{"compound": "bixbyite In2O3", "space_group": "Ia-3", "system": "Br on O's site, charge +3", "method": "DFT-r2SCAN", "remark": "such values missed their lab check, which had only other elements", "initial-state shift in In 3d core-electron binding energy (ΔCEBE) from its perfect-crystal value, for a single atom 2.6 Å from the defect center [eV]": 1.83, "initial-state shift in In 3d core-electron binding energy (ΔCEBE) from its perfect-crystal value, for a single atom 2.8 Å from the defect center [eV]": 1.34, "initial-state shift in In 3d core-electron binding energy (ΔCEBE) from its perfect-crystal value, for a single atom 2.9 Å from the defect center [eV]": 1.42, "initial-state ΔEB(In 3d), defective minus perfect crystal, for a single atom 3.3 Å from the defect centre (lower signed value of 2 site types there) [eV]": 1.16, "In 3d BE shift vs. defect-free bulk in the initial-state approximation (single atom 3.3 Å from the defect centre, higher-valued of 2 environments at this distance) [eV]": 1.36, "initial-state shift in In 3d core-electron binding energy (ΔCEBE) from its perfect-crystal value, for a single atom 3.4 Å from the defect center [eV]": 1.06}